Calculated properties

Task: estimate the PET-OMat-S (machine-learned potential) result for A15 V3Ge (Pm-3n) (+2.25% shear strain between [001] and [110]).
Answer: energy relative to the unstrained cell 1.152 meV/atom and shear stress 1.208 GPa

Q: What does MACE-MPA-0 (machine-learned potential) give for CsB3S5 (P1) (+3% axial strain in the [100] direction)?
A: The energy relative to the unstrained cell is 3.175 meV/atom and the uniaxial stress, positive in tension is 1.370 GPa.

Task: estimate the r2SCAN meta-GGA result for GaCuO2 (Pna21) (biaxially strained by -2.4% in the (010) plane, cell otherwise fixed).
Answer: energy relative to the unstrained cell 11.54 meV/atom and mean in-plane stress, positive in tension -6.550 GPa

Q: What does GGA-PBEsol give for Zn4SiGe3O12 (Cm) (ε_biax = +1% in the (010) plane)?
A: The energy relative to the unstrained cell is 0.589 meV/atom and the mean in-plane stress, positive in tension is 0.927 GPa.